{"formula": "amorphous multicomponent oxide with In, Ga and Zn cations in a mole ratio of 1:3:2", "case": "Ga atom (bonded to 4 O; 3.57 Å from the defect) at an O vacancy holding two H (charge +2; as one H on metal and a hydroxyl; the missing O was bonded to 1 Ga and 3 Zn; nearest metals Zn at 1.8 Å, Zn at 1.9 Å, Ga at 2.2 Å, Zn at 2.9 Å and Ga at 3.3 Å)", "xc": "HSE06 on r²SCAN geometries", "remark": "such values missed their lab check; a learned potential made the glass; the sign means little, as η is near 1", "C_Q (e²qQ/h) of ⁷¹Ga [MHz]": -20.0}
{"formula": "beta-gallium oxide", "sg": "C2/m", "case": "defect pair of aluminum on the gallium site and indium on the gallium site (Al_Ga–In_Ga), q = 0, 6-fold coordinated Ga site, host Ga–O bond lengths 1.94–2.07 Å", "xc": "DFT-r2SCAN", "remark": "such values missed their lab check, which had only other elements", "initial-state ΔBE(Ga 2p) vs. defect-free crystal (single atom at r = 2.7 Å from defect center) [eV]": 0.03, "initial-state ΔBE(Ga 2p) vs. defect-free crystal (single atom at r = 4.0 Å from defect center) [eV]": 0.00, "initial-state ΔBE(Ga 2p) vs. defect-free crystal (single atom at r = 4.5 Å from defect center) [eV]": -0.01, "initial-state ΔBE(Ga 2p) vs. defect-free crystal (single atom at r = 4.6 Å from defect center) [eV]": -0.03}
{"formula": "α-cristobalite SiO2(101) with 4.9 single silanols per nm²", "case": "band of the bend of CH bonded to two C and Ru (mixed with the C-C stretch of CH bonded to two C and Ru; the highest in wavenumber of 6 such; 2 modes per cell) at the reacting site after the step O-H* + RuCpEt(CO)2 → O-Ru(C5H5)(CO)2* + C2H6, 1.6 nm² cell", "xc": "r²SCAN+rVV10", "remark": "such values missed their lab check in r2SCAN+rVV10; the product may have lower forms", "harmonic vibrational frequency (intensity-weighted average) [1/cm]": 1450, "harmonic vibrational frequency upon H-to-D isotopic substitution [1/cm]": 1335}
{"formula": "fluorinated (111) surface of cubic bixbyite In2O3, 3.4 F atoms/nm²", "case": "ligand transfer F* + AlCl(CH3)2 → Cl* + AlF(CH3)2, which hands Cl to a top In atom (originally bonded to 3 O and 3 F), surface unit cell of 1.78 nm²", "xc": "r²SCAN+rVV10", "remark": "the reagent may bind far more strongly at the surface's O; the saddle may be that of another motion", "zero-point energy correction to the activation barrier, relative to the adsorbed state [eV]": -0.01}
{"formula": "4H-silicon carbide", "case": "defect pair of boron on the silicon site and scandium on the silicon site (B_Si–Sc_Si), 4H polytype, charge -1, spin 1/2, on the hexagonal site of Si and the quasi-cubic site of Si, about Cs symmetry, nucleus: B with 4 C at 1.69 to 1.82 Å, part of the defect, 1.69 Å from the atom with the most spin", "xc": "DFT-HSE06", "¹¹B quadrupolar coupling constant CQ [MHz]": -0.45, "η_EFG": 0.84, "atomic spin population (Voronoi partitioning) [electrons]": -0.007, "net s-electron spin within the atom's projector augmented-wave sphere [electrons]": -0.005, "local p-channel spin population (PAW-sphere projection) [electrons]": -0.011}
{"formula": "bare Ge(100) p(2×2) surface with tilted dimers", "case": "C atom (bonded to H, O and 2 C) of intact adsorbed AlMe2(OiPr), surface coverage 0.78 nm⁻²", "xc": "r²SCAN on r²SCAN+rVV10 geometries", "Bader effective charge of carbon in the ground state [e]": 0.45, "QTAIM charge of C in the presence of the core hole, including the hole's charge [e]": -0.61, "extra electrons in the adsorbate's Bader volumes with the core hole relative to the ground state (overestimate of charge transfer)": 0.20}
{"formula": "beta-silicon nitride", "case": "defect pair of germanium on the silicon site and germanium on the silicon site (Ge_Si–Ge_Si), net magnetization 0 μB (q = 0), 1 μB (q = -1)", "xc": "DD-r²SCAN", "remark": "one charge is never the lowest (negative U); the pair isn't bound at some charges; such values missed their lab check", "Franck–Condon energy EFC in final charge state 0, from the ground-state geometry of initial charge state -1 [eV]": 1.80, "Huang-Rhys parameter for charge state 0, from the relaxed geometry of charge state -1": 38, "effective phonon energy at charge 0, 0/-1 configuration coordinate [meV]": 43, "effective phonon energy at charge -1, 0/-1 configuration coordinate [meV]": 42, "emission bandwidth at 0 K for hole capture by a center of charge -1 [eV]": 0.71}
{"formula": "Ga_Ti in a-TiSi", "case": "site average", "xc": "DFT-r2SCAN", "remark": "not checked against measurements; a learned potential made the glass; some hops end in hardly any well; some hops differ from the host atom's; only 2 sites gave a value; sites were chosen for an easy hop of the host's atom", "vacancy-hop activation energy relative to Ti self-diffusion (migration barrier difference minus binding energy) [eV]": -0.46}
{"formula": "a-InZnO (In:Zn = 1:1)", "case": "Zn atom (bonded to 5 O; 3.96 Å from the defect) at an O vacancy with one H 2.3 Å away (charge -1; as H on metal; the missing O was bonded to 1 In and 3 Zn; the metals nearest to the vacant site are In at 1.5 Å, Zn at 1.7 Å, Zn at 1.9 Å, Zn at 2.4 Å and Zn at 3.4 Å)", "xc": "LAK on r²SCAN geometries", "remark": "such values missed their lab check; a learned potential made the glass; it may ionize in a larger cell; metals trap two of the electrons, and in HSE06 such forms are almost never as stable as charge +1; the sign means little, as η is near 1", "electric quadrupole interaction constant C_Q(⁶⁷Zn) [MHz]": -20.3}
{"formula": "CH3F(ads) → CH3(ads) + F(ads) on Al-terminated Ni2Al3(10-11)", "xc": "r²SCAN+rVV10//rev-vdW-DF2", "remark": "not checked against measurements", "reaction energy for separately adsorbed reactants and products [eV]": -3.17}
{"formula": "PtAl2", "sg": "Fm-3m", "case": "free-standing 1.88 nm thick (110) film, 9 atomic layers, 300 K, current along [001]", "xc": "DFT-r2SCAN", "remark": "not checked against measurements", "ballistic conductance per unit width [G₀/nm]": 18.1, "area-normalized ballistic conductance [×10¹⁵ S/m²]": 0.745, "Sharvin conductance per unit area relative to the bulk value": 0.809, "CRTA conductivity divided by the bulk value at identical τ": 0.589}
{"formula": "uncoated AlN(10-10) substrate", "case": "ordered monolayer of the amine C6H7N (R-NH2 → RNH2*, R = phenyl), coverage 4.32 molecules nm⁻², 2 per surface cell", "xc": "rev-vdW-DF2", "remark": "this kind of calculation missed its lab check; protons moved, so the layer isn't quite the equation's product", "height of the monolayer's topmost atom above that of the uncoated surface, excluding hydrogen atoms [Å]": 5.1}
{"formula": "Si–O bond breaking by H2O in the presence of assisting H3PO4 in aqueous solution for Si(CF3)(OH)2–OSiH3, a cluster model of a low-k film or silane monolayer", "case": "3 extra explicit H2O, [etchant] = 1 M, associative alternative to the lowest pathway found", "xc": "ωB97M-V/SMD//B3LYP-D4", "remark": "this method missed its lab check", "Gibbs free energy barrier at 25 °C (largest rise from the reactants or any preceding minimum) [kJ/mol]": 56.1}
{"formula": "GaN (0001) bearing three Cl atoms for each four Ga atoms of the top layer", "case": "one impact of a neutral 25 eV Ar atom, incident along the surface normal, on a trajectory passing 1.42 Å from the Cl atom 1.8 Å above the top and 0.16 Å from the Ga atom 0.1 Å below the top, substrate at 0 K", "xc": "r²SCAN molecular dynamics", "remark": "not checked against measurements; one trajectory, not a mean", "final kinetic energy of the scattered Ar atom [eV]": 3.51, "reflected Ar energy as a percentage of its incident energy [%]": 14.0, "polar emission angle of reflected argon, measured from the target normal [degrees]": 12, "scattering angle of reflected Ar relative to the incident direction [degrees]": 168}
{"formula": "conversion of one Mo(CO)6(g) with 3 H2O(g) to Mo(s), releasing 3 CO2(g), 3 CO(g) and 3 H2(g)", "xc": "CCSD(T) with measured sublimation enthalpies", "enthalpy change of the reaction at 298 K [eV]": 1.49}
{"formula": "substitutional N on the O site in amorphous Ga-Zn-O (Ga:Zn = 1:1)", "case": "O site with bonds to Ga (1.86, 1.87 Å) and Zn (1.93 Å) before defect formation, εF at the CBM, μ = ½E(N2) and ½E(O2)", "xc": "DFT-r2SCAN", "remark": "a learned potential made the glass; not checked against measurements, and a related check on crystals missed; one site in one model; the holes would rather be in the valence band", "formation energy in charge state +1 [eV]": 6.49}
{"formula": "intermediate species in Sc–N bond rupture via F⁻ attack on ScCl2(H2O)-NHSc(OH)2(H2O) (a molecular model of ScN) in aqueous medium", "case": "3 further explicit waters, etchant at 1 mol/L, a path on which the metal first binds the new group; at this point: with the bond whole and a new group other than water on the metal", "xc": "ωB97M-V/SMD//B3LYP-D4", "bond order (Wiberg) of the Sc–N linkage to the departing fragment": 0.45, "intrinsic atomic orbital partial charge on the central scandium atom [e]": 1.18, "intrinsic atomic orbital (IAO) charge of the departing nitrogen [e]": -1.00, "Wiberg bond index of the newly formed Sc–F bond": 0.63}
{"formula": "gas-phase reaction IrCl3 → IrCl2 + Cl", "xc": "ωB97M(2)//PBE0-D3(BJ)", "remark": "not checked against measurements; spin-orbit coupling is treated only roughly", "reaction enthalpy at 298 K [kJ/mol]": 246.0}
{"formula": "gas-phase conversion of WCl6 to WBrCl5 via protonolysis by HBr with release of HCl", "xc": "ωB97X-D3(BJ)", "length of the new tungsten–bromine bond in the first reaction product [Å]": 2.43, "W–Br Mayer bond order in the first product (new bond)": 1.16, "net atomic charge of W in the first product by Hirshfeld partitioning [e]": 0.55, "H-Cl bond length in the second product (bond formed by the reaction) [Å]": 1.28, "Mayer's bond order for the new hydrogen-chlorine bond in the second-listed product": 0.99}
{"formula": "HZO (HfZrO4)", "sg": "Pc", "case": "defect pair of titanium on the hafnium site and yttrium on the zirconium site (Ti_Hf–Y_Zr), polar orthorhombic phase, Hf and Zr in alternate (001) planes, charge 0, spin 1/2, about C1 symmetry, nucleus: O with 2 Hf at 2.07 to 2.12 Å, 1 Zr at 2.21 Å and 1 Y at 3.02 Å, 2.78 Å from the atom with the most spin", "xc": "DFT-HSE06", "remark": "a lower, rearranged state exists", "local p-channel spin population (PAW-sphere projection) [electrons]": 0.023}
{"formula": "reaction Ni(tmeda)Cl* → NiCl* + tmeda* on Al-terminated NiAl(100)", "case": "tmeda: tetramethylethylenediamine", "xc": "rev-vdW-DF2", "remark": "this method missed its lab check; no saddle was found on the path", "proposed-path barrier height above the adsorbed initial state [eV]": 0.51}
{"formula": "gallium arsenide (GaAs)", "case": "defect pair of zinc on the gallium site and a lithium interstitial (Zn_Ga–Li_i), charge 0, C2v symmetry, local vibrational mode: the highest of 3", "xc": "PBEsol at r²SCAN's lattice", "vibrational wavenumber in the harmonic approximation using a cell with 64 sites and a single k point [1/cm]": 404}
{"formula": "a-InGaO (In:Ga = 1:1)", "case": "O atom (bonded to 2 In and 2 Ga; 3.74 Å from the defect) at an O vacancy (charge 0; the missing O was bonded to 3 In and 1 Ga; nearest metals Ga at 1.6 Å, In at 2.1 Å, In at 2.6 Å, In at 2.6 Å and Ga at 3.6 Å)", "xc": "DFT-r2SCAN", "remark": "such values missed their lab check; a learned potential made the glass", "C_Q (e²qQ/h) of ¹⁷O [MHz]": 2.47, "quadrupolar asymmetry": 0.37}
{"formula": "amorphous multicomponent oxide with In, Ga and Zn cations in a mole ratio of 3:2:1", "case": "Ga atom (bonded to 4 O; 3.79 Å from the defect) at interstitial H (charge -1; as a hydroxyl; nearest metals Ga at 2.4 Å, In at 2.8 Å, In at 3.0 Å, In at 3.2 Å and Ga at 3.2 Å)", "xc": "LAK on r²SCAN geometries", "remark": "such values missed their lab check; a learned potential made the glass; it may ionize in a larger cell; metals trap two of the electrons, and in HSE06 such forms are almost never as stable as charge +1; includes a lasting rearrangement of the glass", "C_Q (e²qQ/h) of ⁷¹Ga [MHz]": 17.7}
{"formula": "α-alumina", "case": "mercury on the aluminum site (Hg_Al), net magnetization 1 μB (q = -2), 0 μB (q = -3)", "xc": "DFT-HSE06", "remark": "such values missed their lab check", "Franck–Condon energy EFC in final charge state -2, from the ground-state geometry of initial charge state -3 [eV]": 1.41, "Huang-Rhys parameter for charge state -2, from the relaxed geometry of charge state -3": 31, "effective phonon energy at charge -2, -2/-3 configuration coordinate [meV]": 38, "Franck–Condon energy EFC in final charge state -3, from the ground-state geometry of initial charge state -2 [eV]": 1.28, "Huang-Rhys parameter for charge state -3, from the relaxed geometry of charge state -2": 28, "effective phonon energy at charge -3, -2/-3 configuration coordinate [meV]": 36}
{"formula": "interstitial-type O defect near the boundary of non-crystalline HfO2 on non-crystalline Al2O3", "case": "charge-dependent bonding (+2: 2 Hf + 1 O, -2: 3 Hf), 3.1 Å within a-HfO2 from interface 1", "xc": "DFT-HSE06", "remark": "one site in one model; a metastable level; includes a wider rearrangement of the stack; the defect moves or rebonds away from this site; not converged with the cell's size; this method missed its lab check; includes rebonding", "configuration-coordinate difference ΔQ between the 0 and -1 charge states [amu^½ Å]": 7.1}
{"formula": "interstitial La atom in densified a-SiO2", "case": "net charge +3, Fermi energy at midgap, cell average over ground-state sites", "xc": "HSE06 on r²SCAN geometries", "remark": "not checked against measurements; the glass is a bond-switching model", "solution energy (atomic La reference) [eV]": -5.19}
{"formula": "(100) LiF surface", "case": "ligand transfer F* + Sn(CH3)4 → CH3* + SnF(CH3)3, which hands CH3 to a top Li atom (originally bonded to 5 F), surface unit cell of 1.18 nm²", "xc": "HSE06-D3(BJ)//r²SCAN+rVV10", "remark": "not checked against measurements", "initial-state adsorption energy E_ads (negative values indicate binding) [eV]": -0.64, "reaction energy ΔE = E(separated products) − E(separated reactants) [eV]": 2.43, "reaction energy from the separated reactants to the adsorbed products, before desorption [eV]": 1.83, "E_des(product) [eV]": 0.60}
{"formula": "K-doped, O-deficient tetragonal Hf0.5Zr0.5O2 (P42/nmc) with K on 6.25% of cation sites and compensating vacancies on 4.69% of O sites", "case": "zero pressure, one Hf15Zr15K2O61 SQS", "xc": "r²SCAN+rVV10", "remark": "the tetragonal cell is distorted, and is tetragonal only on average", "average Bader charge per K atom [e]": 0.81, "average Bader charge per Hf atom [e]": 2.72, "average Bader charge per Zr atom [e]": 2.69, "average Bader charge per O atom [e]": -1.36}
{"formula": "3-layer stack of α-In2Se3-type Ga2Se3 (fourfold side down) in AbBcA BcCaB CaAbC stacking", "case": "registry given bottom first, anions in caps", "xc": "rev-vdW-DF2", "remark": "not checked against measurements; rough, as the gap is nearly or fully closed; sensitive to the choice of valence shells", "interlayer gap d between layers 1 and 2 from the bottom, measured between facing atomic planes [Å]": 3.097, "interlayer gap d between layers 2 and 3 from the bottom, measured between facing atomic planes [Å]": 3.098}
{"formula": "rutile (titanium dioxide)", "case": "molybdenum on the titanium site (Mo_Ti), charge +1, spin 1/2, about Cs symmetry, nucleus: O with 1 Mo at 1.96 Å and 2 Ti at 1.97 to 2.01 Å, 1.96 Å from the atom with the most spin, mean of 2 alike", "xc": "r²SCAN on HSE06 geometries", "remark": "its structure isn't quite that of the measured centre; in a test radical the isotropic part was over 25% off the all-electron value", "¹⁷O isotropic hyperfine coupling constant [MHz]": -2.18, "anisotropic part b of the ¹⁷O hyperfine interaction (A∥ = a_iso + 2b) [MHz]": -6.61}
{"formula": "tetragonal germanium dioxide", "case": "defect pair of gallium on the germanium site and a hydrogen interstitial (Ga_Ge–H_i), charge 0, atom: Ga with 6 O at 1.88 to 2.06 Å, part of the defect", "xc": "r²SCAN ΔSCF", "remark": "such values missed their lab check, which had only other elements", "Ga 2p BE shift referenced to the gallium-on-germanium defect with charge -1 [eV]": 0.62, "initial-state component of the Ga 2p XPS chemical shift, referenced to gallium substituting for germanium in the -1 charge state [eV]": 0.63, "final-state contribution to the Ga 2p core-level shift relative to Ga on the Ge site in charge state -1 [eV]": -0.01}